Computed values

Calculations on the (100) surface of YTi2Ir2 (space group I4/mmm) (4.2 Å film) with DFT (PBEsol) yield a DOS within ~0.2 eV of E_F of 1.123 states/eV per atom.

With DFT (r2SCAN), we obtain for CoPdNi2 (space group P3m1) (remark: without LO-TO splitting) a top zone-centre optical mode of 286 cm^-1.

Calculations on a neutral P vacancy defect (next to 3 Al and 1 In) in InAl5P2Sb4 (space group P1) (36-site supercell) with DFT (r2SCAN) yield an average outward displacement of the defect's nearest neighbors of -0.311 angstrom and a max. displacement of host atoms of 1.681 angstrom.

With mBEEF, we obtain for the (110) surface of Ti2V2Ir (space group I4/mmm) (8.6 Å film) an E_vac − E_F of 4.56 eV.

With DFT (PBEsol), we obtain for substitutional Gd on the W site in monoclinic nickel(II) tungstate (sublattice concentration 1/4) (remark: not the ground state; doubtful) a calculated E_gap (HOMO-LUMO) of 0.000 eV.

Calculations on a neutral N vacancy defect (site 2 of 8) in GaAl4B3N8 (space group Cm) (32-site supercell) with DFT (r2SCAN) yield a net spin magnetic moment per cell of 1 μB and a maximum atom-resolved spin moment of 0.143 μB.

Calculations on the Y2Rh2Zn (010) surface (space group C2/c) (5.3 Å thick) with SG4 yield an E_vac − E_F of 3.08 eV.

With DFT (LDA), we obtain for the V4CrCo (110) surface (space group P4/mmm) (4.1 Å thick) (remark: doubtful: it includes the strain energy of another functional's geometry) a surface energy of 3.06 J m⁻².

With hybrid DFT (HSE06), we obtain for a neutral Li interstitial in KInP (space group C2/m) (36-atom cell) a calculated maximum bandgap in the neighbourhood of the Fermi energy of 0.963 eV and a calculated E_gap (HOMO-LUMO) of 0.000 eV.

Calculations on substitutional Se on the Te site (site 1 of 2) in La8PtAs3Te4 (space group R-3m) (sublattice concentration 1/8) with r2SCAN+SOC (remark: doubtful: it includes the strain energy of another functional's geometry) yield a substitution energy of -0.51 eV.

With SG4, we obtain for the CsScGeBr6 (11-20) surface (space group P312) (3.5 Å thick) (remark: doubtful: it includes the strain energy of another functional's geometry) a surface energy of 0.11 J m⁻².

Calculations on substitutional Cl on the Se site (next to 4 Ca) in BaCa2MgSe4 (space group Cmcm) (sublattice concentration 1/16) with r2SCAN+SOC yield a calculated maximum bandgap in the neighbourhood of the Fermi energy of 2.415 eV and a calculated E_gap (HOMO-LUMO) of 0.000 eV.